Simulation summary

## Nb2YO6 (C2/m, no. 12)
GGA-PBEsol results
volume: 13 Å³/atom